CuBiO2 (space group P63/mmc)
functional: LDA+U
conduction-band effective mass: 0.41 m₀